First-principles data

clean Cu(111), reaction [C6H6N]* + RuCp2 → C5H5* + [C6H6N]Ru(C5H5) (RuCp2 = bis(cyclopentadienyl)ruthenium) at a full inhibitor layer of aniline (bound by aniline → C6H6N* + ½ H2; 5.4 per nm²), 1.48 nm² cell by rev-vdW-DF2//r2SCAN+rVV10 (remark: not checked against measurements; a surface atom is drawn up, over an unknown barrier) => reaction energy (from the separated reactants to the separated products) 3.34 eV
Si(110) with H termination away from the reaction site, reaction AsH2C(CH3)3(g) → AsHC(CH3)3* + H* (dissociative adsorption) at two top atoms that surface each other across a trough (bare Si and bare Si), 1.25 nm² cell by r2SCAN+rVV10 (remark: not checked against measurements) => reaction energy (from the separated reactants to the product) -2.64 eV
hydroxylated monoclinic HfO2(-111), with 2.3 terminal OH and 2.3 bridging OH per nm², reaction O-H* + WF6 → O-WF5* + HF (first ligand exchange), 1.31 nm² cell by rev-vdW-DF2//r2SCAN+rVV10 (remark: not checked against measurements) => reaction energy (from the separated reactants to the separated products, at the best site found) -1.80 eV
clean TiN (100) facet, reaction [CH3O]* + Mo(NtBu)2(NMe2)2 → NMe2* + [CH3O]Mo(NtBu)2(NMe2) (Mo(NtBu)2(NMe2)2 = bis(tert-butylimido)bis(dimethylamido)molybdenum) at a full inhibitor layer of trimethoxy(propyl)silane (bound by Si(nPr)(OMe)3 → SiC5H13O2* + CH3O*; 1.7 per nm²), less one molecule per cell,, 1.78 nm² cell by optB88-vdW//r2SCAN+rVV10 (remark: not checked against measurements; in the adsorbed product the ligand only bridges to the surface) => reaction energy (from the separated reactants to the adsorbed products) -0.55 eV
CH3CH(CH2)OH(ads) → CH3CH(CH)OH(ads) + H(ads) on the Co(0001) surface by optB88-vdW//rev-vdW-DF2 (remark: not checked against measurements) => reaction energy (each species adsorbed separately) -0.12 eV
(010)-oriented β-Ga2O3 with a hydroxylated surface, 5.8 terminal and 5.8 bridge-bonded OH per nm², reaction O-H* + ZrCl4 → O-ZrCl3* + HCl (first ligand exchange), 1.37 nm² cell by r2SCAN+rVV10 (remark: not checked against measurements; other bonds change too) => reaction energy (from the separated reactants to the separated products) -1.47 eV, reaction energy (from the separated reactants to the adsorbed products, before desorption) -1.94 eV, desorption energy of the gaseous product 0.47 eV
the reaction W(CH3)* + O* → W(CH2)* + OH* on W(110) by optB88-vdW//rev-vdW-DF2 (remark: this method puts whole depositions too far uphill) => reaction energy (each species adsorbed separately) 1.03 eV
elementary step Ru(C2H5)(CO)* + * → Ru(CO)* + C2H5* on Ru(10-15) by RPBE//rev-vdW-DF2 (remark: this method puts whole depositions too far uphill) => reaction energy (each species adsorbed separately) -0.16 eV
Si0.5Ge0.5(100)-(2×1), with one F on each dimer atom, etch step (*Si)2(*SiF)GeF → the surface without it + GeF2(g) (GeF2 leaving, with its neighbour's F), at a site where one Ge atom starts bonded to F at 1.74, Si at 2.40, Si at 2.41, Si at 2.46 Å, 1.22 nm² cell by RPBE//r2SCAN+rVV10 (remark: r2SCAN+rVV10 missed its lab check on desorption; for the first to leave a perfect terrace; one random arrangement of the alloy; other bonds change too) => reaction energy (to the separated products) 2.82 eV
surface reaction CoH(PF3)_ads → CoH_ads + PF3_ads at the Co/Si-terminated (100) surface of CoSi by r2SCAN+rVV10//rev-vdW-DF2 (remark: this method puts whole depositions too far uphill; the energy of spin polarization is rev-vdW-DF2's; the slab's lower magnetic state isn't used) => reaction energy (each species adsorbed separately) 0.05 eV
H/Ge(001)-(2×1), H-covered everywhere but the reaction site, reaction CH3* + H* → CH4(g) (recombinative desorption) at the two atoms of one dimer (Ge-CH3 and Ge-H), 2.56 nm² cell by RPBE//r2SCAN+rVV10 (remark: not checked against measurements) => reaction energy (to the separated products) 0.37 eV, reaction energy (to the adsorbed products, before desorption) 0.45 eV, desorption energy of the gaseous product -0.08 eV
surface reaction PH2_ads → PH_ads + H_ads on NiSi(010) terminated by both Ni and Si atoms (axis convention b < a < c) by r2SCAN+rVV10//rev-vdW-DF2 (remark: not checked against measurements) => reaction energy (each species adsorbed separately) -0.81 eV
the reaction Al(CH3)3* → Al(CH3)2* + CH3* on Al-terminated Al3Ta(110) by optB88-vdW//rev-vdW-DF2 (remark: this method puts whole depositions too far uphill) => reaction energy (each species adsorbed separately) 0.12 eV
clean Mo(110), reaction MoCl5 → MoCl5* (between the inhibitors) at a full inhibitor layer of 1-octanethiol (bound by OctSH → C8H17S* + ½ H2; 5.9 per nm²), less one molecule per cell,, 1.54 nm² cell by optB88-vdW//r2SCAN+rVV10 (remark: not checked against measurements; its electronic state is in doubt; the inhibitors move aside, over an unknown barrier; the reference layer relaxed to a lower form) => reaction energy (from the separated reactants to the adsorbed products) -3.93 eV
the reaction MoCl5* + H* → MoCl4* + HCl* on Mo/N-terminated β-Mo2N(001) by optB88-vdW//rev-vdW-DF2 (remark: this method puts whole depositions too far uphill) => reaction energy (each species adsorbed separately) 0.89 eV
dissociation of adsorbed AlH(CH3)2I into adsorbed AlH(CH3)I and CH3 on the Al-terminated Al3Ti(110) surface by RPBE//rev-vdW-DF2 (remark: this method puts whole depositions too far uphill; a bond is so stretched that an adsorbate may be little more than its pieces) => reaction energy (each species adsorbed separately) -0.25 eV
OH-terminated a-WO3 (4.1 OH/nm²) as a model for tungsten native oxide, reaction MoCl5 → MoCl4* + Cl* at a full inhibitor layer of (dimethylamino)trimethylsilane (bound by SiMe3(NMe2) + H* → SiC3H9* + C2H7N; 2.7 per nm²), 1.46 nm² cell by r2SCAN+rVV10 (remark: not checked against measurements; a surface atom is drawn up, over an unknown barrier; one patch of a glass that a learned potential made) => reaction energy (from the separated reactants to the adsorbed products) -0.30 eV
step in which adsorbed NH2 and adsorbed O react to give adsorbed NH and adsorbed OH on Ir(211) by optB88-vdW//rev-vdW-DF2 (remark: not checked against measurements) => reaction energy (each species adsorbed separately) 0.41 eV
bare C54-TiSi2(001), reaction MoO2(acac)2 → MoO(acac)2* + O* (with further changes of bonds; MoO2(acac)2 = bis(acetylacetonato)dioxomolybdenum), 1.57 nm² cell by optB88-vdW//r2SCAN+rVV10 (remark: not checked against measurements; its electronic state is in doubt; other bonds change too; the slab has a lower form) => reaction energy (from the separated reactants to the adsorbed products) -5.99 eV
ligand dissociation (Ti(CH3CH(CH2)CH3)F3* → TiF3* + CH3CH(CH2)CH3*) on the Al termination of γ-TiAl(110) by rev-vdW-DF2 (remark: this method puts whole depositions too far uphill) => reaction energy (each species adsorbed separately) 0.64 eV
step in which adsorbed CHCHCHCHC and adsorbed O react to give adsorbed CCHCHCHC and adsorbed OH on Rh(111) by optB88-vdW//rev-vdW-DF2 (remark: not checked against measurements) => reaction energy (each species adsorbed separately) 0.05 eV
SiO2 in non-crystalline form, reaction Si-O + HF → Si-F + H-O of one molecule with one Si-O bond, at one 1.65 Å bond picked for a low product, with the attacked Si bonded to 4 O, and the leaving O to 2 Si at an angle of 157° to the bond by r2SCAN+rVV10 (remark: this method missed its lab check on reaction energies; a learned potential made the glass) => reaction energy (from the free gas and the empty glass, negative if favourable) -1.20 eV
bare bixbyite Y2O3(111), etch step Cl2(g) → Cl (on 1 O) + Cl (on 3 Y) (Cl2 breaking its Cl-Cl bond), 1.94 nm² cell by HSE06-D3(BJ)//r2SCAN+rVV10 (remark: not checked against measurements) => reaction energy (from the separated reactants to the product) -2.42 eV
amorphous Al2O3 with 7.2 OH per nm², reaction Ru(tmm)(CO)3 → Ru(tmm)(CO)2* + CO (Ru(tmm)(CO)3 = tricarbonyl(trimethylenemethane)ruthenium) at a full inhibitor layer of acetylacetone (enol) (bound by Hacac + OH* → C5H7O2* + H2O; 3.6 per nm²), 1.11 nm² cell by HSE06-D3(BJ)//r2SCAN+rVV10 (remark: not checked against measurements; a surface atom is drawn up, over an unknown barrier; one patch of a glass that a learned potential made; the slab has a lower form) => reaction energy (from the separated reactants to the adsorbed products) 1.74 eV, reaction energy (from the separated reactants to the separated products) 1.77 eV